Computed values

Task: estimate the RPBE//rev-vdW-DF2 result for CH3CH(CH2)NC(CH3)NCH(CH3)CH3 on Al/Co-terminated CoAl(110) (remark: the same calculation in rev-vdW-DF2 missed its lab check).
Answer: ΔE_form with CH4, NH3 and H2 gases as the energy reference 9.02 eV

Task: estimate the RPBE//rev-vdW-DF2 result for MoO2(HCl)(NH2) adsorbed on Mo/N-terminated β-Mo2N(001) (remark: the same calculation in rev-vdW-DF2 missed its lab check; a bond is so stretched that an adsorbate may be little more than its pieces; some starts fell apart, so it may be short-lived).
Answer: formation energy referenced to solid Mo and gas-phase HCl, NH3, H2O and H2 -1.92 eV

Task: estimate the r²SCAN result for O_i defect in amorphous In-Ga-Zn oxide, cation ratio In:Ga:Zn = 1:3:6 (at a site where it rests at charge 0 as a peroxide ion, with O bonded to Zn at 1.92 Å, Zn at 1.95 Å, Zn at 2.24 Å, and O bonded to Zn at 1.98 Å, Zn at 2.10 Å, Fermi level at the conduction band minimum, against ½O2) (remark: a learned potential made the glass; not checked against measurements, and a related check on crystals missed; one site in one model; includes a lasting rearrangement of the glass).
Answer: defect formation energy, q = -2 -0.79 eV

Task: estimate the r2SCAN+rVV10//rev-vdW-DF2 result for AlI2 on Al-terminated Al3Ta(110) (remark: the same calculation in rev-vdW-DF2 missed its lab check).
Answer: formation energy (reference species: Al(s), HI(g), H2(g)) -3.49 eV

Task: estimate the rev-vdW-DF2 result for CH3CCHC(CH3)O adsorbed on Al/Ni-terminated NiAl(110) (remark: this method missed its lab check).
Answer: ΔE_form with CH4, H2O and H2 gases as the energy reference 4.67 eV

Q: What does optB88-vdW//rev-vdW-DF2 give for CHOH on Ru(10-11) (remark: the same calculation in rev-vdW-DF2 missed its lab check; some starts fell apart, so it may be short-lived)?
A: The ΔE_form with CH4, H2O and H2 gases as the energy reference is 0.93 eV.

Task: estimate the RPBE//rev-vdW-DF2 result for CH2CH adsorbed on Ni/Si-terminated NiSi(111) (remark: the same calculation in rev-vdW-DF2 missed its lab check).
Answer: formation energy ΔE_f with respect to gaseous CH4 and H2 1.54 eV

Task: estimate the RPBE//rev-vdW-DF2 result for Ta((CH3)3CNH)(NH3) adsorbed on N-terminated ε-TaN(10-11) (remark: the same calculation in rev-vdW-DF2 missed its lab check).
Answer: formation energy referenced to solid Ta and gas-phase CH4, NH3 and H2 2.77 eV

Task: estimate the RPBE//rev-vdW-DF2 result for AlH(CH3) on Al/Ir-terminated IrAl(110) (remark: the same calculation in rev-vdW-DF2 missed its lab check; a bond is so stretched that an adsorbate may be little more than its pieces).
Answer: formation energy with respect to solid Al and gas-phase CH4 -1.44 eV

Task: estimate the HSE result for a-In-Zn-O (In:Zn = 1:1) containing an H_i defect (mean over 5 sites with 2 In around the site, Fermi level at the conduction band minimum, against ½H2) (remark: a learned potential made the glass; not checked against measurements; some of its traps are shallow in r2SCAN, and may ionise in a larger cell).
Answer: defect formation energy for q = -1, with only the hydride counted at q = -1 1.42 eV

Q: What does r2SCAN+rVV10//rev-vdW-DF2 give for cyclo[CH(Si)CHCHCHCH]* on Si-terminated RhSi(011) (MnP structure, b < a < c) (remark: the same calculation in rev-vdW-DF2 missed its lab check)?
A: The ΔE_form with SiH4, CH4 and H2 gases as the energy reference is 5.20 eV.

Task: estimate the r²SCAN result for (O2)_i in amorphous In–Ga–Zn–O (In:Ga:Zn = 3:1:2) (at a site next to a void, relaxing in charge state 0 to triplet O2 with one O–In bond of 2.59 Å and the other O not bonded to any metal, Fermi level at the CBM, relative to O2 gas) (remark: a learned potential made the glass; not checked against measurements, and a related check on crystals missed; without dispersion; one site in one model).
Answer: defect formation energy, q = 0 0.74 eV, defect formation energy, q = -1 0.55 eV and defect formation energy, q = -2 0.51 eV

Q: What does r2SCAN+rVV10//rev-vdW-DF2 give for Mo(N(CH3)2)2 adsorbed on Si-terminated tetragonal MoSi2(112) (remark: the same calculation in rev-vdW-DF2 missed its lab check)?
A: The formation energy referenced to solid Mo and gas-phase CH4, NH3 and H2 is 1.56 eV.

Task: estimate the r2SCAN+rVV10//rev-vdW-DF2 result for CHCCC adsorbed on Mo(110) (remark: the same calculation in rev-vdW-DF2 missed its lab check).
Answer: formation energy ΔE_f with respect to gaseous CH4 and H2 3.97 eV

Q: What does r2SCAN+rVV10//rev-vdW-DF2 give for CH3CHC(ads) on HfSi(210) (Si-term., b < c < a) (remark: the same calculation in rev-vdW-DF2 missed its lab check)?
A: The formation energy ΔE_f with respect to gaseous CH4 and H2 is 2.85 eV.

Task: estimate the RPBE//rev-vdW-DF2 result for Ti(NH2)I4 on N/Ti-terminated TiN(100) (remark: the same calculation in rev-vdW-DF2 missed its lab check).
Answer: formation energy referenced to solid Ti and gas-phase HI, NH3 and H2 -6.13 eV

Task: estimate the optB88-vdW//rev-vdW-DF2 result for SiHF adsorbed on Ir(111) (remark: the same calculation in rev-vdW-DF2 missed its lab check).
Answer: ΔE_form with HF, SiH4 and H2 gases as the energy reference -2.94 eV

Q: What does HISS give for a-In-Zn-O (In:Zn = 1:5) containing an F_i defect (averaged over sites, Fermi level at E_C, chemical potential from ½F2) (remark: a learned potential made the glass; not checked against measurements)?
A: The defect formation energy, q = -1 is -3.76 eV.

Q: What does r2SCAN+rVV10//rev-vdW-DF2 give for C2/γ-TiAl(110) (Al-terminated) (remark: the same calculation in rev-vdW-DF2 missed its lab check; the slab's lower magnetic state isn't used)?
A: The formation energy ΔE_f with respect to gaseous CH4 and H2 is 3.24 eV.

Q: What does rev-vdW-DF2 give for CHCHC on CH3C/Rh(111) at a precoverage of 4.0 CH3C/nm² (1.01 nm² surface supercell) (remark: this method missed its lab check on clean surfaces)?
A: The formation energy ΔE_f with respect to gaseous CH4 and H2 is 3.32 eV and the coverage-induced change in adsorption energy from the clean surface (positive if weaker) is 0.22 eV.

Task: estimate the HSE result for the N_O defect in a-In-Ga-O (In/Ga = 1/1) (at an O site originally bonded to Ga at 1.82 Å, In at 2.03 Å, Ga at 2.11 Å, Fermi level at the conduction band minimum, against ½N2 and ½O2) (remark: a learned potential made the glass; not checked against measurements, and a related check on crystals missed; a single hole may be bound too weakly; one site in one model; includes a lasting rearrangement of the glass).
Answer: defect formation energy, q = 0 4.62 eV

Task: estimate the HISS result for O_i defect in amorphous In-Ga-Zn oxide, cation ratio In:Ga:Zn = 4:1:1 (at a site where it rests at charge 0 as a peroxide ion, with O bonded to In at 2.32 Å, In at 2.35 Å, Zn at 2.49 Å, and O bonded to In at 2.24 Å, In at 2.27 Å, In at 2.62 Å, Fermi level at the conduction band minimum, against ½O2) (remark: a learned potential made the glass; not checked against measurements, and a related check on crystals missed; a single hole may be bound too weakly; one site in one model; includes a lasting rearrangement of the glass).
Answer: defect formation energy, q = -1 -0.08 eV

Q: What does HISS give for N occupying the oxygen site in a-InGaZnO4 (host O site with Ga/Zn/In/Zn neighbours originally at 1.89/2.07/2.13/2.15 Å, E_F at CB minimum, w.r.t. ½N2 and ½O2) (remark: a learned potential made the glass; not checked against measurements, and a related check on crystals missed; one site in one model)?
A: The defect formation energy, q = +1 is 5.92 eV and the defect formation energy, q = -1 is 3.85 eV.

Q: What does DD-PBE0 give for an interstitial N2 molecule in amorphous In-Zn oxide (In:Zn = 5:1) (at a site beside a void where it rests at charge 0 as an N2 molecule, with N bonded to no metal, and N bonded to no metal, Fermi level at the conduction band minimum, against N2 gas) (remark: a learned potential made the glass; not checked against measurements; without dispersion; one site in one model)?
A: The defect formation energy, q = 0 is 0.76 eV.